First-principles data

Task: estimate the WC result for the point defect Ga_Ge in SrRuFeGe2 (space group I-4m2, #119) (25% Ga substitution).
Answer: density of states within about 0.4 eV of the Fermi level 0.736 states/eV per atom, spin polarisation near the Fermi level -40.20 %, net spin moment of the cell 3.785 μB and largest spin moment on one atom 1.934 μB

Experimentally, CoPt (CuAuI type, P4/mmm) has an ordered moment of 1.6 μB (for Co, ordered).
Task: estimate the GGA-PBEsol result for CoPt (space group P2_1/m, #11).
Answer: density of states within about 0.4 eV of the Fermi level 1.023 states/eV per atom, spin polarisation near the Fermi level -61.60 % and largest spin moment on one atom 1.885 μB

Task: estimate the GGA-PBEsol result for a neutral Ag vacancy (site 3 of 3) in Pt7Ag5 (space group C2/m) (36-atom cell).
Answer: density of states within about 0.4 eV of the Fermi level 0.703 states/eV per atom

Q: What does HSE12s give for Au3SnBi3 (space group R-3, #148)?
A: The density of states within about 0.4 eV of the Fermi level is 0.409 states/eV per atom.

Task: estimate the MS-PBEl result for a neutral V vacancy in Zr2VCo3 (space group R-3m) (24-atom cell).
Answer: density of states within about 0.4 eV of the Fermi level 0.881 states/eV per atom

Task: estimate the r2SCAN meta-GGA result for Pt4Co3NiGa4 (space group P-1, #2).
Answer: density of states within about 0.4 eV of the Fermi level 0.438 states/eV per atom, spin polarisation near the Fermi level -28.49 %, largest spin moment on one atom 1.735 μB and energy of mixing from PtNiGa and PtCoGa in the C2/m structure -1.583 meV/atom

Q: What does HSEsol give for a neutral Mg vacancy in MgCu2 (space group P63/mmc) (36-atom cell)?
A: The density of states within about 0.4 eV of the Fermi level is 0.300 states/eV per atom.

Task: estimate the r2SCAN meta-GGA result for the point defect Ge_In in TaNb6In (space group Pm-3, #200) (site fraction 1/4).
Answer: density of states within about 0.4 eV of the Fermi level 0.870 states/eV per atom

Q: What does r2SCAN meta-GGA give for Ba2CaRuFe2O9 (space group P-3m1, #164)?
A: The density of states within about 0.4 eV of the Fermi level is 0.174 states/eV per atom, the spin polarisation near the Fermi level is 17.64 % and the largest spin moment on one atom is 3.604 μB.

Task: estimate the GGA-PBEsol result for the point defect P_Te (next to 4 Te) in BiSbTe3 (space group C2/m, #12) (8.33% P substitution).
Answer: density of states within about 0.4 eV of the Fermi level 0.342 states/eV per atom

Q: What does HISS give for the point defect Co_Ni in NiZnAs (space group F-43m, #216) (site fraction 1/8)?
A: The density of states within about 0.4 eV of the Fermi level is 0.332 states/eV per atom.

Task: estimate the optB88-vdW result for the neutral point defect C_i in HfZrCS (space group P-6m2, #187) (cell size N_atoms = 32).
Answer: density of states within about 0.4 eV of the Fermi level 0.262 states/eV per atom

Task: estimate the OFR2 result for the neutral point defect Yb_Cu in YbCu4Al8 (space group Immm, #71) (cell size N_atoms = 26).
Answer: density of states within about 0.4 eV of the Fermi level 0.309 states/eV per atom

Task: estimate the HSE06 hybrid DFT result for the point defect Ga_Zn in TaIrRhZn (space group I-4m2, #119) (20% Ga substitution).
Answer: density of states within about 0.4 eV of the Fermi level 0.240 states/eV per atom

Task: estimate the DFT-LDA result for Sn6CGe5 (space group P1).
Answer: density of states within about 0.4 eV of the Fermi level 0.189 states/eV per atom

Task: estimate the DFT-LDA result for RhSb3S8 (space group R-3m, #166).
Answer: density of states within about 0.4 eV of the Fermi level 0.424 states/eV per atom

Task: estimate the r2SCAN+rVV10 result for the point defect Pd_Pt (11-fold site) in Pt5SnP (space group P4/mmm, #123) (site fraction 1/20).
Answer: density of states within about 0.4 eV of the Fermi level 0.348 states/eV per atom

Q: What does r2SCAN meta-GGA give for the point defect Pb_Sn in D019 Ti3Sn (25% Pb substitution)?
A: The density of states within about 0.4 eV of the Fermi level is 1.129 states/eV per atom.

Q: What does OFR2 give for the neutral point defect V_Au in ZrRhPdAu (space group Pmmm, #47) (cell size N_atoms = 32) (remark: doubtful: the average over energy may be far from the value at the Fermi level itself, and can even change the other way)?
A: The density of states within about 0.4 eV of the Fermi level is 0.154 states/eV per atom.

Q: What does r2SCAN meta-GGA give for Sc substituting for Rh in Rh (space group Fm-3m) (1 in 27)?
A: The density of states within about 0.4 eV of the Fermi level is 1.285 states/eV per atom.

Task: estimate the r2SCAN meta-GGA result for TaNi6Ga (space group P4/mmm, #123) (remark: doubtful: the average over energy may be far from the value at the Fermi level itself, and can even change the other way).
Answer: density of states within about 0.4 eV of the Fermi level 0.427 states/eV per atom

Task: estimate the SOGGA result for the point defect Cd_Au in CaPdAu (space group C2/m, #12) (site fraction 1/12).
Answer: density of states within about 0.4 eV of the Fermi level 0.368 states/eV per atom

Task: estimate the r2SCAN meta-GGA result for HfTaMn2 (space group P4/mmm, #123).
Answer: density of states within about 0.4 eV of the Fermi level 0.755 states/eV per atom, spin polarisation near the Fermi level -49.29 % and largest spin moment on one atom 0.524 μB

Q: What does r2SCAN+SOC give for the neutral point defect Pd_Sn in CaPd2Sn (space group Pmmn, #59) (cell size N_atoms = 32)?
A: The density of states within about 0.4 eV of the Fermi level is 0.402 states/eV per atom.

Q: What does r2SCAN meta-GGA give for the point defect In_Cd in YbCdGe (space group P31m, #157) (site fraction 1/9) (remark: doubtful: two programs disagree under PBEsol)?
A: The density of states within about 0.4 eV of the Fermi level is 2.658 states/eV per atom.

Q: What does r2SCAN+SOC give for the point defect Y_V in 211 MAX phase V2AlC (site fraction 1/16)?
A: The density of states within about 0.4 eV of the Fermi level is 0.529 states/eV per atom.

Q: What does rMS-RPBEl give for PdPtSb2 (space group P-3m1)?
A: The density of states within about 0.4 eV of the Fermi level is 0.495 states/eV per atom.

Task: estimate the rev-vdW-DF2 result for the point defect Cd_Al in AuAl (space group P-31m, #162) (site fraction 1/18).
Answer: density of states within about 0.4 eV of the Fermi level 0.226 states/eV per atom

Task: estimate the MS2 result for RbCuF3 (space group I4/mcm, #140).
Answer: density of states within about 0.4 eV of the Fermi level 0.264 states/eV per atom

Q: What does MGGAC give for the neutral point defect V_Si (site 2 of 4) in Ti5Nb5Si6 (space group Cm, #8) (cell size N_atoms = 48)?
A: The density of states within about 0.4 eV of the Fermi level is 0.688 states/eV per atom.

Task: estimate the vdW-DF3-opt2 result for Mo substituting for W in ScWCr4 (space group F-43m) (25% Mo).
Answer: density of states within about 0.4 eV of the Fermi level 0.752 states/eV per atom

Q: What does DFT-LDA give for TiNbAl2 (space group P4/mmm, #123)?
A: The density of states within about 0.4 eV of the Fermi level is 0.638 states/eV per atom.